- In2AlN3 (space group I-4m2): PBEsol on HSE06 bands+SOC electron mobility at 300 K (mean over directions) 1578 cm²/(V s), electron mobility at 300 K (in the basal plane) 1667 cm²/(V s), electron mobility at 300 K (along c) 1402 cm²/(V s), electron mobility at 300 K (in the strained plane, on average) 1667 cm²/(V s), electron mobility at 300 K (normal to the strained plane) 1402 cm²/(V s), hole mobility at 300 K (mean over directions) 78.45 cm²/(V s)